Computed values

compound & system & theory & remark & result \\
\hline
rock-salt MgO & substitutional lithium impurity at the magnesium site paired with a substitutional lithium impurity at the magnesium site, most stable geometry for each charge state & DD-r2SCAN & not checked against measurements & relaxation volume (charge state -1, electron reservoir at the VBM) 1.0 Å^3; relaxation volume in charge state -1 with the Fermi level at the conduction band minimum -9.3 Å^3 \\
transition state of the gas-phase reaction MoCp2 + SiH(OSiH3)3 → MoH(Si(OSiH3)3)Cp2 & triplet path; second reactant: a molecular model of a hydride; surface modeled: silica & ωB97X-D3(BJ) & - & magnitude of the imaginary wavenumber 80 cm-1; sum of Hirshfeld atomic charges Σq over the fragment from reactant 1 0.21 e; net unpaired spin population on the atoms from the first reactant 1.83 \\
gaseous SiFCl2Br & name: bromodichlorofluorosilane & G0W0@ωB97X-D3(BJ)//ωB97X-D3(BJ) & not checked against measurements & ionization energy of occupied level 10, counted from the highest, degenerate levels grouped 25.0 eV; ionization energy of occupied level 11, counted from the highest, degenerate levels grouped 26.0 eV; ionization energy of occupied level 12, counted from the highest, degenerate levels grouped 26.8 eV; ionization energy of occupied level 13, counted from the highest, degenerate levels grouped 38.2 eV \\
OH-terminated α-cristobalite SiO2(101) bearing 4.9 single Si–OH groups per square nanometer & surface O atom (bonded to Si, and to Fe of the adsorbate; 0.3 Å below the adsorbate-free surface's top heavy atom) beside the adsorbed product of the step O-Fe(C5H5)* + H2O → O-Fe(OH)* + CpH (earlier: FeCp2 binds at O-H and loses Cp as CpH), surface coverage 0.61 nm⁻² & r2SCAN ΔSCF on r2SCAN+rVV10 geometries & its lab check passed, but had no case like this; the product may have lower forms; less sure, as electrons probably drifted into a level that the hole pulls down & E_B(O 1s) (adsorbate-free surface E_vac = 0, calibrated to one experimental line) 536.30 eV; O 1s CLS relative to the substrate component -1.68 eV; O 1s XPS shift due to final-state effects, measured from the substrate's own peak -0.47 eV \\